Ti_Ge-doped rutile-type GeO2 (P42/mnm) at 6.25% Ge-site occupancy (2.2×10^21 cm^-3), periodic charge-neutral doping, pristine r2SCAN lattice constants, SOC not included by LAK on r²SCAN geometries (remark: not checked against measurements) => Ti d second-lowest conduction-band level, mean energy relative to the valence band maximum 5.93 eV, lower band edge of the next-to-lowest Ti d level inside the conduction band, above EV 5.36 eV, second-lowest Ti d CB-level top, E − E_VBM 7.10 eV, filling of the second-lowest Ti d level in the conduction band 0.0 %, Ti site projection of the second Ti d-derived level from the bottom of those in the conduction band 43 %